DFT results

formula  system  functional  remark  result
β-Si3N4(0001) with 6.0 Si-H and 6.0 NH per nm²  etch step (*N)2(*NH)SiH + HF(g) → (*N)(*NH)SiHF + *NH (HF breaking the Si-N back bond (to *N)), in-plane cell area of 1.50 nm²  HSE06-D3(BJ)//r²SCAN+rVV10  not checked against measurements  adsorption energy ΔE_ads of the unreacted species (more negative = more strongly bound) -0.46 eV; reaction energy from separated reactants to product 0.05 eV; reaction energy at the most favourable site found (product relative to separated reactants) -0.34 eV
bare monoclinic ZrO2(-111)  ligand transfer O* + BBr3 → O-BBr2* + Br*, which hands Br to a top Zr atom (originally bonded to 6 O), 1.33 nm² cell  ωB97M-V//r²SCAN+rVV10  not checked against measurements  adsorption energy E_ads prior to reaction, with negative values for exothermic adsorption -3.27 eV
Ge(111), with one H on each top Ge atom  etch step (*Ge)3GeH + I(g) → (*Ge)3Ge• + HI(g) (I• taking H), 1.25 nm² cell  RPBE//r²SCAN+rVV10  not checked against measurements; without the halogen atom's spin-orbit coupling  adsorption energy ΔE_ads of the unreacted species (more negative = more strongly bound) -0.45 eV; overall reaction energy (isolated reactants to isolated products) -0.36 eV
alpha-cristobalite SiO2 (101) surface bearing 4.9 F per square nanometre  ligand transfer F* + Zn(acac)2 → acac* + ZnF(acac), which hands acac to a top Si atom (originally bonded to 3 O and 1 F), cell area 1.63 nm²  rev-vdW-DF2//r²SCAN+rVV10  not checked against measurements  adsorption energy E_ads prior to reaction, with negative values for exothermic adsorption -0.46 eV; overall reaction energy, separated reactants to separated products 0.89 eV
otherwise bare AlAs(110)  reaction AsH2C(CH3)3(g) + Cl* → AsHC(CH3)3* + HCl(g) (exchange with a surface group; the molecule's H atom bonds to the surface group's Cl atom, and the rest of the molecule stays on the surface) at a surface Al atom, H bonded to a neighbouring As, A = 1.36 nm² per cell  RPBE//r²SCAN+rVV10  not checked against measurements  E_ads of the unreacted molecule (negative = bound) -0.31 eV; reaction energy ΔE, separated reactants → separated products 1.55 eV
clean GaAs(110) under −3.0% biaxial strain  reaction Ga(CH3)3(g) → Ga(CH3)2* + CH3* (dissociative adsorption; Ga(CH3)2 goes to the As atom and CH3 to the Ga atom) at two bonded surface atoms (bare Ga and bare As), surface supercell of 1.27 nm²  rev-vdW-DF2//r²SCAN+rVV10  not checked against measurements  E_ads of the unreacted molecule (negative = bound) -0.70 eV; reaction energy relative to the separated reactants -1.06 eV
amorphous Al2O3 with 7.2 OH groups per square nanometer  reaction O-H* + WF6 → O-WF5* + HF (first ligand exchange), surface supercell of 1.11 nm²  RPBE//r²SCAN+rVV10  not checked against measurements; one patch of a glass that a learned potential made; other bonds change too  E_ads of the unreacted molecule (negative = bound) 0.16 eV; reaction energy ΔE, separated reactants → separated products -0.14 eV; ΔE_rxn from the separated reactants to the adsorbed products, prior to desorption -0.40 eV; desorption energy E_des (gaseous product) 0.26 eV
Si(111), with one F on each top Si atom  etch step (*Si)2SiF2 + Br(g) → (*Si)SiBrF2 + *Si• (Br• breaking the Si-Si back bond; once the site has reacted with 1 F2), 1.15 nm² cell  r²SCAN+rVV10  not checked against measurements; an adsorbed atom starts beneath the surface; without the halogen atom's spin-orbit coupling  adsorption energy E_ads prior to reaction, with negative values for exothermic adsorption -0.17 eV
bare Ag(111)  reaction MoCl5 → MoCl4* + Cl* (dissociative adsorption), 1.15 nm² cell  rev-vdW-DF2//r²SCAN+rVV10  not checked against measurements  E_ads of the unreacted molecule (negative = bound) -1.96 eV; reaction energy relative to the separated reactants -1.86 eV
AlN(000-1) under H coverage  reaction GeH4(g) + H* → GeH3* + H2(g) (exchange with a surface group; the molecule's Ge atom gives one of its own H atoms to the leaving group, and takes the surface's) at a surface N atom, 0.75 ML H (per top-layer atom), cell area 1.00 nm²  RPBE//r²SCAN+rVV10  not checked against measurements  binding energy of the reactant to the surface (negative if bound) 0.11 eV; overall reaction energy ΔE (isolated reactants → isolated products) 0.49 eV; energy of the adsorbed products relative to the separated reactants, prior to desorption 0.50 eV; desorption energy of the gaseous byproduct 0.00 eV
bare InAs(110)  etch step PF3(g) → F (on 1 In) + PF2 (on 1 As) (PF3 breaking its P-F bond), 1.57 nm² cell  RPBE//r²SCAN+rVV10  not checked against measurements  adsorption energy ΔE_ads of the unreacted species (more negative = more strongly bound) 0.11 eV; reaction energy from separated reactants to product 0.59 eV
amorphous-phase GaF3  ligand transfer F* + TiCl4 → Cl* + TiFCl3, which hands Cl to a top Ga atom (originally bonded to 5 F), cell area 1.39 nm²  r²SCAN+rVV10  not checked against measurements; a ligand has nearly transferred in the adsorbed state; one site of one small amorphous model  adsorption energy E_ads prior to reaction, with negative values for exothermic adsorption -1.44 eV
(0001) LaF3 surface  ligand transfer F* + SiI4 → I* + SiFI3, which hands I to a top La atom (originally bonded to 9 F), cell area 1.33 nm²  ωB97M-V//r²SCAN+rVV10  not checked against measurements  adsorption energy E_ads prior to reaction, with negative values for exothermic adsorption -0.84 eV
amorphous Si2N2O with 1.7 × 10¹⁴ NH2/cm², 3.4 × 10¹⁴ OH/cm² and 3.4 × 10¹⁴ NH/cm²  etch step (*NH)(*O)SiF2 + H2O(g) → (*O)SiF2(OH) + *NH2 (H2O breaking the Si-N back bond; once the site has reacted with 1 HF), at the Si whose 1.68 Å bond ruptures, initially bound to F at 1.58 and 1.60 Å, O at 1.62 Å and N at 1.68 Å, lateral cell area 1.18 nm²  RPBE//r²SCAN+rVV10  not checked against measurements; one patch of a glass that a learned potential made; one site of one small amorphous model; the surface is metastable, as it has a lower form  adsorption energy ΔE_ads of the unreacted species (more negative = more strongly bound) -0.25 eV
clean Ta(110)  reaction ZnEt2 → ZnEt* + Et* (dissociative adsorption), surface supercell of 1.23 nm²  rev-vdW-DF2//r²SCAN+rVV10  not checked against measurements  E_ads of the unreacted molecule (negative = bound) -1.60 eV; reaction energy relative to the separated reactants -2.60 eV; reaction energy relative to the separated reactants, product at the best site found -2.68 eV
β-ZrF4(100) surface  ligand transfer F* + SiBr4 → Br* + SiFBr3, which hands Br to a top Zr atom (originally bonded to 6 F), cell area 1.54 nm²  ωB97M-V//r²SCAN+rVV10  not checked against measurements  adsorption energy E_ads prior to reaction, with negative values for exothermic adsorption -0.59 eV; ΔE_rxn (separated reactants → adsorbed products, before desorption) -0.72 eV; overall reaction energy for the lowest-energy surface structure found, separated reactants to separated products -0.26 eV